## Si(100) 2×1 with both atoms of every dimer bearing one Cl, etch step (*Ge)2SiCl2 + Cl2(g) → (*Ge)SiCl3 + *GeCl (Cl2 breaking the Si-Ge back bond; once the site has reacted with 1 Cl2; Ge in place of two of the site's Si neighbours), lateral cell area of 1.18 nm²
transition-state theory on rev-vdW-DF2//r²SCAN+rVV10 results
remark: r2SCAN+rVV10 missed its lab check on barriers; a lower path may exist; includes the strain of a crowded layer
lg(r/s⁻¹) per free surface site at 25 °C, starting from the gas at a pressure of 1 Torr: -4.2
lg(r/s⁻¹) per free surface site at 250 °C, starting from the gas at a pressure of 1 Torr: -1.4
lg(r/s⁻¹) per free surface site at 600 °C, starting from the gas at a pressure of 1 Torr: 0.2
log10 of the rate coefficient in s⁻¹ for crossing the activation barrier from the adsorbed state, 25 °C: 3.1
log10 of the rate coefficient in s⁻¹ for crossing the activation barrier from the adsorbed state, 250 °C: 6.6

## silanol-terminated SiO₂(101) in the α-cristobalite structure, αOH = 4.9 OH/nm² (single silanols only), reaction O-Sn(NMe2)3* + H2O → O-Sn(NMe2)2(OH)* + HNMe2 (co-reactant's ligand exchange; following O-H* + Sn(NMe2)4 → O-Sn(NMe2)3* + HNMe2; the grafted Sn is bonded to one O of the surface), 1.63 nm² slab cell
transition-state theory on HSE06-D3(BJ)//r²SCAN+rVV10 results
remark: r2SCAN+rVV10 missed its lab check on barriers; a barrierless path may exist; a lower path may exist; the products lie above the transition state
log rate (base 10, s⁻¹ per free site) with the gas at 1 Torr as the initial state, at 300 °C: 4.7
log rate (base 10, s⁻¹ per free site) with the gas at 1 Torr as the initial state, at 400 °C: 4.2
lg(k/s⁻¹), adsorbed state → TS, at 100 °C: 8.4
lg(k/s⁻¹), adsorbed state → TS, at 200 °C: 9.1
lg(k/s⁻¹), adsorbed state → TS, at 300 °C: 9.5
lg(k/s⁻¹), adsorbed state → TS, at 400 °C: 9.9

## β-Si₃N₄(0001) with 6.0 × 10¹⁴ OH/cm² and 6.0 × 10¹⁴ NH/cm², etch step (*N)SiF3 + HCl(g) → *NH + SiClF3(g) (HCl breaking the last Si-N back bond; once the site has reacted with 2 HF), periodic slab with a lateral area of 1.50 nm²
transition-state theory on r²SCAN+rVV10 results
remark: this method missed its lab check on barriers; the reference surface relaxed to a lower form; the surface is metastable, as it has a lower form
log10 of the rate of passage through the TS in s⁻¹ per free site from the gas-phase reactant at 1 Torr and 25 °C: -7.1
log10 of the rate of passage through the TS in s⁻¹ per free site from the gas-phase reactant at 1 Torr and 250 °C: -3.2
log10 of the rate of passage through the TS in s⁻¹ per free site from the gas-phase reactant at 1 Torr and 600 °C: -0.9
log₁₀[k(25 °C)/s⁻¹] for reaction from the adsorbed complex: -4.2
log₁₀[k(250 °C)/s⁻¹] for reaction from the adsorbed complex: 2.8
log₁₀[k(600 °C)/s⁻¹] for reaction from the adsorbed complex: 6.6

## Si₀.₅Ge₀.₅(100) 2×1 with a single Cl bonded to each dimer atom, etch step (*Ge)(*GeCl)(*Si)SiCl + HCl(g) → (*Ge)(*Si)SiCl2 + *GeHCl (HCl breaking the Si-Ge dimer bond), lateral cell area of 1.22 nm²
transition-state theory on r²SCAN+rVV10 results
remark: this method missed its lab check on barriers; one random arrangement of the alloy
lg(r/s⁻¹) per free surface site at 25 °C, starting from the gas at a pressure of 1 Torr: -22.1
lg(r/s⁻¹) per free surface site at 250 °C, starting from the gas at a pressure of 1 Torr: -11.4
lg(r/s⁻¹) per free surface site at 600 °C, starting from the gas at a pressure of 1 Torr: -5.5
log10 of the rate coefficient in s⁻¹ for crossing the activation barrier from the adsorbed state, 25 °C: -15.4

## Ge(001)-(2×1):Cl, reaction SiH4(g) + Cl* → H* + SiH3Cl(g) (exchange with a surface group; the two bonds swap partners) at a surface Ge atom, 2.56 nm² slab cell
transition-state theory on rev-vdW-DF2//r²SCAN+rVV10 results
remark: not checked against measurements
log rate (base 10, s⁻¹ per free site) with the gas at 1 Torr as the initial state, at 300 °C: -6.6
log rate (base 10, s⁻¹ per free site) with the gas at 1 Torr as the initial state, at 400 °C: -5.1
log rate (base 10, s⁻¹ per free site) with the gas at 1 Torr as the initial state, at 500 °C: -4.0

## otherwise hydrogen-terminated 4H-SiC(0001̄) surface with steps one bilayer high, reaction AlCl3(g) → AlCl2* + Cl* (dissociative adsorption; AlCl2 goes to the Si atom and Cl to the C atom) at an atom of a step's edge and a top atom bonded to it (bare Si and bare C), 2.62 nm² slab cell
transition-state theory on r²SCAN+rVV10 results
remark: this method missed its lab check on barriers
log rate (base 10, s⁻¹ per free site) with the gas at 1 Torr as the initial state, at 1350 °C: 3.0
log rate (base 10, s⁻¹ per free site) with the gas at 1 Torr as the initial state, at 1600 °C: 3.0
lg(k/s⁻¹), adsorbed state → TS, at 1100 °C: 3.0
lg(k/s⁻¹), adsorbed state → TS, at 1350 °C: 4.7
lg(k/s⁻¹), adsorbed state → TS, at 1600 °C: 5.9